Simulation summary

## HfGe4SiN8 (C2/m, no. 12), uniaxial strain ε = -1.5% along [001]
PBEsol results
mean electron mass: 0.25 m_e